DFT (r2SCAN) gives a (001) slab of BaPt2Si2 (#139) a surface energy of 0.79 J/m².
DFT (r2SCAN) predicts that a (11-20) slab of Hf2IrPt4Au (#189) has a surface energy of 1.87 J/m².
DFT (r2SCAN) gives a (111) slab of RhIn3 (#136) a surface energy of 0.82 J/m².
DFT (r2SCAN) predicts that a (100) slab of AcAuTl (#216) has a surface energy of 0.76 J/m².
r2SCAN+rVV10 predicts that the (001) surface of Ac2OsGa (Pmmn) has a surface energy of 0.66 J/m².
DFT (r2SCAN) predicts that a (10-12) slab of WB3 (tungsten triboride) (#164) has a surface energy of 3.76 J/m².
DFT (r2SCAN) predicts that a (110) slab of LiYPd2 (#225) has a surface energy of 1.02 J/m².
DFT (r2SCAN) predicts that a (10-11) slab of MoB2P4 (#186) (remark: may be polar) has a surface energy of 2.15 J/m².
DFT-PBE gives a (100) slab of AcTe (#225) a surface energy of 0.35 J/m².
DFT-PBE predicts that a (100) slab of Ba2La2Bi3 (#199) has a surface energy of 0.53 J/m².
DFT (r2SCAN) gives a (001) slab of Ca2NdMg4Ge4 (#71) a surface energy of 0.81 J/m².
DFT (r2SCAN) gives the (110) surface of La2NiIr (Fm-3m) (no spin) a surface energy of 0.81 J/m².